First-principles data

| Compound | System | Functional | Remark | Result |
|---|---|---|---|---|
| gaseous B(iPr)Cl2 | name: dichloro(isopropyl)borane | G0W0@ωB97X-D3(BJ)//ωB97X-D3(BJ) | - | binding energy of occupied level 7, counted from the highest, with levels of like energy grouped 14.1 eV; binding energy of occupied level 8, counted from the highest, with levels of like energy grouped 14.2 eV; binding energy of occupied level 9, counted from the highest, with levels of like energy grouped 14.9 eV; binding energy of occupied level 10, counted from the highest, with levels of like energy grouped 15.5 eV; binding energy of occupied level 11, counted from the highest, with levels of like energy grouped 16.0 eV; binding energy of occupied level 12, counted from the highest, with levels of like energy grouped 17.1 eV |
| gaseous GeCl(NH2) | name: amidochlorogermanium | G0W0@ωB97X-D3(BJ)//ωB97X-D3(BJ) | - | binding energy of occupied level 7, counted from the highest, with levels of like energy grouped 17.5 eV |
| gaseous Fe(PF3)2 | name: bis(trifluorophosphine)iron | G0W0@ωB97X-D3(BJ)//ωB97X-D3(BJ) | not checked against measurements | binding energy of occupied level 7, counted from the highest, with levels of like energy grouped 12.6 eV; binding energy of occupied level 8, counted from the highest, with levels of like energy grouped 13.6 eV; binding energy of occupied level 9, counted from the highest, with levels of like energy grouped 13.6 eV; binding energy of occupied level 10, counted from the highest, with levels of like energy grouped 15.3 eV; binding energy of occupied level 11, counted from the highest, with levels of like energy grouped 15.8 eV; binding energy of occupied level 12, counted from the highest, with levels of like energy grouped 16.9 eV |
| gaseous SiF(OH)3 | name: fluorotrihydroxysilane | G0W0@ωB97X-D3(BJ)//ωB97X-D3(BJ) | - | binding energy of occupied level 7, counted from the highest, with levels of like energy grouped 16.2 eV; binding energy of occupied level 8, counted from the highest, with levels of like energy grouped 17.6 eV; binding energy of occupied level 9, counted from the highest, with levels of like energy grouped 18.7 eV |
| gaseous GeCp2 | name: bis(cyclopentadienyl)germanium | G0W0@ωB97X-D3(BJ)//ωB97X-D3(BJ) | - | binding energy of occupied level 7, counted from the highest, with levels of like energy grouped 13.5 eV; binding energy of occupied level 8, counted from the highest, with levels of like energy grouped 13.5 eV; binding energy of occupied level 9, counted from the highest, with levels of like energy grouped 16.1 eV; binding energy of occupied level 10, counted from the highest, with levels of like energy grouped 17.3 eV; binding energy of occupied level 11, counted from the highest, with levels of like energy grouped 17.8 eV |
| gaseous GeCl2 | name: germanium dichloride | G0W0@ωB97X-D3(BJ)//ωB97X-D3(BJ) | not checked against measurements | binding energy of occupied level 7, counted from the highest, with levels of like energy grouped 24.6 eV; binding energy of occupied level 8, counted from the highest, with levels of like energy grouped 25.5 eV |
| gaseous W(iPr)Cl5 | name: pentachloro(isopropyl)tungsten | G0W0@ωB97X-D3(BJ)//ωB97X-D3(BJ) | not checked against measurements | binding energy of occupied level 7, counted from the highest, with levels of like energy grouped 13.0 eV; binding energy of occupied level 8, counted from the highest, with levels of like energy grouped 13.5 eV; binding energy of occupied level 9, counted from the highest, with levels of like energy grouped 14.1 eV; binding energy of occupied level 10, counted from the highest, with levels of like energy grouped 14.5 eV; binding energy of occupied level 11, counted from the highest, with levels of like energy grouped 14.9 eV; binding energy of occupied level 12, counted from the highest, with levels of like energy grouped 15.0 eV |
| gaseous BH(NH2)2 | name: diaminoborane | G0W0@ωB97X-D3(BJ)//ωB97X-D3(BJ) | - | binding energy of occupied level 7, counted from the highest, with levels of like energy grouped 17.9 eV |
| gaseous Hf(iPr)(OMe)3 | name: isopropyltrimethoxohafnium | G0W0@ωB97X-D3(BJ)//ωB97X-D3(BJ) | not checked against measurements | binding energy of occupied level 7, counted from the highest, with levels of like energy grouped 13.2 eV; binding energy of occupied level 8, counted from the highest, with levels of like energy grouped 13.6 eV; binding energy of occupied level 9, counted from the highest, with levels of like energy grouped 14.4 eV; binding energy of occupied level 10, counted from the highest, with levels of like energy grouped 14.8 eV; binding energy of occupied level 11, counted from the highest, with levels of like energy grouped 15.1 eV; binding energy of occupied level 12, counted from the highest, with levels of like energy grouped 15.3 eV |
| gaseous FeI(CO) | name: carbonyliodoiron | G0W0@ωB97X-D3(BJ)//ωB97X-D3(BJ) | not checked against measurements | binding energy of occupied level 7, counted from the highest, with levels of like energy grouped 11.2 eV; binding energy of occupied level 8, counted from the highest, with levels of like energy grouped 12.3 eV; binding energy of occupied level 9, counted from the highest, with levels of like energy grouped 16.4 eV; binding energy of occupied level 10, counted from the highest, with levels of like energy grouped 16.5 eV; binding energy of occupied level 11, counted from the highest, with levels of like energy grouped 16.7 eV; binding energy of occupied level 12, counted from the highest, with levels of like energy grouped 19.8 eV |
| gaseous TiF(NH2) | name: amidofluorotitanium | G0W0@ωB97X-D3(BJ)//ωB97X-D3(BJ) | not checked against measurements | binding energy of occupied level 7, counted from the highest, with levels of like energy grouped 16.1 eV; binding energy of occupied level 8, counted from the highest, with levels of like energy grouped 25.8 eV; binding energy of occupied level 9, counted from the highest, with levels of like energy grouped 34.5 eV |
| gaseous Ru(acac)(CO)2 | name: (acetylacetonato)dicarbonylruthenium | G0W0@ωB97X-D3(BJ)//ωB97X-D3(BJ) | not checked against measurements | binding energy of occupied level 7, counted from the highest, with levels of like energy grouped 10.2 eV; binding energy of occupied level 8, counted from the highest, with levels of like energy grouped 11.4 eV; binding energy of occupied level 9, counted from the highest, with levels of like energy grouped 12.7 eV; binding energy of occupied level 10, counted from the highest, with levels of like energy grouped 13.3 eV; binding energy of occupied level 11, counted from the highest, with levels of like energy grouped 13.8 eV; binding energy of occupied level 12, counted from the highest, with levels of like energy grouped 13.8 eV |
| gaseous SnMeBr2 | name: dibromo(methyl)tin | G0W0@ωB97X-D3(BJ)//ωB97X-D3(BJ) | not checked against measurements | binding energy of occupied level 7, counted from the highest, with levels of like energy grouped 11.7 eV; binding energy of occupied level 8, counted from the highest, with levels of like energy grouped 11.9 eV; binding energy of occupied level 9, counted from the highest, with levels of like energy grouped 12.1 eV; binding energy of occupied level 10, counted from the highest, with levels of like energy grouped 12.2 eV; binding energy of occupied level 11, counted from the highest, with levels of like energy grouped 15.0 eV; binding energy of occupied level 12, counted from the highest, with levels of like energy grouped 15.4 eV |
| gaseous RhCl(NH2) | name: amidochlororhodium | G0W0@ωB97X-D3(BJ)//ωB97X-D3(BJ) | not checked against measurements; a ground state's spin is unsure | binding energy of occupied level 7, counted from the highest, with levels of like energy grouped 11.2 eV; binding energy of occupied level 8, counted from the highest, with levels of like energy grouped 11.4 eV; binding energy of occupied level 9, counted from the highest, with levels of like energy grouped 11.5 eV; binding energy of occupied level 10, counted from the highest, with levels of like energy grouped 11.6 eV; binding energy of occupied level 11, counted from the highest, with levels of like energy grouped 11.8 eV; binding energy of occupied level 12, counted from the highest, with levels of like energy grouped 12.5 eV |
| gaseous Ni(OH)2 | name: dihydroxonickel | G0W0@ωB97X-D3(BJ)//ωB97X-D3(BJ) | not checked against measurements | binding energy of occupied level 7, counted from the highest, with levels of like energy grouped 12.0 eV; binding energy of occupied level 8, counted from the highest, with levels of like energy grouped 12.2 eV; binding energy of occupied level 9, counted from the highest, with levels of like energy grouped 12.8 eV; binding energy of occupied level 10, counted from the highest, with levels of like energy grouped 12.9 eV; binding energy of occupied level 11, counted from the highest, with levels of like energy grouped 14.9 eV; binding energy of occupied level 12, counted from the highest, with levels of like energy grouped 16.3 eV |
| gaseous ZrOF | name: fluorooxozirconium | G0W0@ωB97X-D3(BJ)//ωB97X-D3(BJ) | not checked against measurements | binding energy of occupied level 7, counted from the highest, with levels of like energy grouped 34.3 eV; binding energy of occupied level 8, counted from the highest, with levels of like energy grouped 38.1 eV; binding energy of occupied level 9, counted from the highest, with levels of like energy grouped 38.8 eV |
| gaseous HfCl4(PMe3) | name: tetrachloro(trimethylphosphine)hafnium | G0W0@ωB97X-D3(BJ)//ωB97X-D3(BJ) | not checked against measurements | binding energy of occupied level 7, counted from the highest, with levels of like energy grouped 12.9 eV; binding energy of occupied level 8, counted from the highest, with levels of like energy grouped 13.7 eV; binding energy of occupied level 9, counted from the highest, with levels of like energy grouped 14.5 eV; binding energy of occupied level 10, counted from the highest, with levels of like energy grouped 15.0 eV; binding energy of occupied level 11, counted from the highest, with levels of like energy grouped 15.7 eV; binding energy of occupied level 12, counted from the highest, with levels of like energy grouped 16.1 eV |
| gaseous Ir(dmae) | name: (2-dimethylaminoethoxo)iridium | G0W0@ωB97X-D3(BJ)//ωB97X-D3(BJ) | not checked against measurements | binding energy of occupied level 7, counted from the highest, with levels of like energy grouped 12.0 eV; binding energy of occupied level 8, counted from the highest, with levels of like energy grouped 13.1 eV; binding energy of occupied level 9, counted from the highest, with levels of like energy grouped 13.3 eV; binding energy of occupied level 10, counted from the highest, with levels of like energy grouped 13.8 eV; binding energy of occupied level 11, counted from the highest, with levels of like energy grouped 14.0 eV; binding energy of occupied level 12, counted from the highest, with levels of like energy grouped 14.7 eV |